First-principles data

Task: estimate the HSE06 result for a normal Si-Si bond near the interface between nitrided SiO2 and Si(001) (1.2 Å into the Si from interface 1, total charge +1, reaction: Si-H-Si → Si-Si + H on a nearby anion) (remark: one path at one site in one model; not checked against measurements).
Answer: activation barrier in the forward direction 2.06 eV, activation energy for the reverse reaction, Ea,r 1.71 eV and ΔE = E_final − E_initial 0.36 eV

Q: What does HSE06 give for a regular Al-O bond near the interface of amorphous Al2O3 on cubic bixbyite (Ia3̄) In2O3(001) (2.0 Å into the amorphous Al2O3 from interface 2, total charge 0, reaction: Al-O + H2 → Al-H + H-O) (remark: one path at one site in one model; may include a change elsewhere in the stack; not checked against measurements)?
A: The activation barrier in the forward direction is 0.32 eV, the activation energy for the reverse reaction, Ea,r is 0.61 eV and the ΔE = E_final − E_initial is -0.28 eV.